With HSE06@PBE, we obtain for rock-salt SrSe (space group Fm-3m) a computed energy band gap of 3.08 eV. In the lab, it shows an optical gap of 3.73 eV (NaCl type, 300 K, absorption edge). Calculations on Ba$_2$Cl$_2$CsP (space group P$\bar{6}$m2) with PBE0 yield a computed energy band gap of 2.57 eV. With DFT (LDA), we obtain for As$_2$CoIrO$_6$ (space group P4mm) a computed energy band gap of 0.00 eV. Calculations on Al2O3 (space group C2/m) (on the lattice of Ga2O3) with DFT-PBEsol yield a computed energy band gap of 3.42 eV. As measured, unstrained Al2O3 (θ, C2/m) has a band gap of 7.4 eV. Calculations on Al$_3$BGa$_2$N$_6$ (space group P3m1) with revPBE yield a computed energy band gap of 2.85 eV. Calculations on ZrTi3O8 (space group C222) (+1.5% uniaxial strain along [010]) with r2SCANh yield a computed energy band gap of 3.52 eV. With DFT-PBE, we obtain for a two-dimensional crystal of WSe$_2$ (tungsten diselenide) (on the lattice of WS2) a computed energy band gap of 1.45 eV. With DFT-PBE, we obtain for ordered Mg$_{0.5}$Cd$_{0.5}$HfO$_3$ (space group Pmn2$_1$) a computed energy band gap of 3.31 eV.